Calculated properties

MoCuAl4 in R-3m / DFT (LDA) / electronic DOS in a window of about ±0.2 eV centered on the Fermi energy 0.467 states/eV per atom
orthorhombic AuSn in Cmcm / DFT-r2SCAN / electronic DOS in a window of about ±0.2 eV centered on the Fermi energy 0.430 states/eV per atom / average electron speed at the Fermi level 10.92 10⁵ m/s / directionally averaged bare plasma frequency 8.863 eV / bulk resistivity × MFP, directional mean 8.151 10⁻¹⁶ Ω m² / energy difference ΔE with respect to the P63/mmc phase 50.82 meV atom⁻¹
tetragonal RhSiY in P4/nmm / r2SCAN+SOC / electronic DOS in a window of about ±0.2 eV centered on the Fermi energy 0.587 states/eV per atom
tetragonal Ir2LaZr2 in I4/mmm / DFT (LDA) / electronic DOS in a window of about ±0.2 eV centered on the Fermi energy 0.757 states/eV per atom
cubic nickel disilicide (NiSi2) in Fm-3m, +1% uniaxial strain along [110] / DFT-HSE06 / electronic DOS in a window of about ±0.2 eV centered on the Fermi energy 0.239 states/eV per atom / average electron speed at the Fermi level 7.475 10⁵ m/s / strain energy 0.071 meV atom⁻¹ / applied uniaxial stress (σ > 0 for tension) 0.658 GPa
orthorhombic PbSi in Ibam, on the lattice of SiSn / DFT (LDA) (remark: doubtful) / electronic DOS in a window of about ±0.2 eV centered on the Fermi energy 0.482 states/eV per atom
cubic Fe2SnTi in Fm-3m, on the lattice of TiRu2Sn / r2SCAN+SOC (remark: doubtful) / electronic DOS in a window of about ±0.2 eV centered on the Fermi energy 1.130 states/eV per atom / highest spin moment of any atom 2.598 Bohr magnetons / maximum absolute local orbital moment 0.101 Bohr magnetons
trigonal AgB in P-3m1, on the lattice of PtB / DFT-HSE06 / electronic DOS in a window of about ±0.2 eV centered on the Fermi energy 0.292 states/eV per atom / average electron speed at the Fermi level 8.476 10⁵ m/s